According to r2SCAN+rVV10, a shorted capacitor of monoclinic (P21/c) Hf0.5Zr0.5O2 (001) between RuAl(110) electrodes (8 cation planes thick, ordered alloy, clamped to the polar phase's lattice, twofold axis a along the polar phase's long axis, CsCl-type RuAl strained to fit the film, abrupt single-domain model, at the wider of its two interfaces) (remark: not checked against measurements) has an interfacial Zr–Ru contact density (Zr in the film, Ru in the electrode) of 6.3 per nm², a shortest distance from a film zirconium atom to an electrode ruthenium atom of 3.03 Å, an interatomic distance averaged over Zr(film)···Ru(electrode) contacts of 3.22 Å, an interfacial Zr–Al contact density (Zr in the film, Al in the electrode) of 3.8 per nm², a shortest distance from a film zirconium atom to an electrode aluminum atom of 3.22 Å and an interatomic distance averaged over Zr(film)···Al(electrode) contacts of 3.26 Å.